* intermetallic La4Ag3Ga (space group P4/mmm, #123): DFT (r2SCAN) magnetic moment 0.04 μB per atom
* thallium yttrium chloride (TlYCl4) (space group C2/c, #15): r2SCAN+rVV10 shifted to the HSE06 gap refractive index at long wavelengths 1.84, electronic permittivity 3.38, refractive index at 589 nm 1.88, birefringence at long wavelengths 0.027, birefringence at 589 nm 0.031, Abbe number 29
* cobalt tin telluride (Co2Sn3Te3) (space group R-3, #148): DFT (r2SCAN) mean Bader charge (Co) -0.20 e, mean Bader charge (Sn) 0.52 e, mean Bader charge (Te) -0.38 e
* sodium hafnium vanadium selenide (NaHfVSe4) (space group Cm, #8): r2SCAN+rVV10 mean Bader basin volume (Na) 10.0 Å³, mean Bader basin volume (Hf) 12.9 Å³, mean Bader basin volume (V) 10.8 Å³, mean Bader basin volume (Se) 33.6 Å³